Within rev-vdW-DF2, H2 on Si-precovered Mo(321) (16.2 Si/nm²) (1.11 nm² cell) is found to have a H-H bond length of the adsorbed species of 0.75 Å.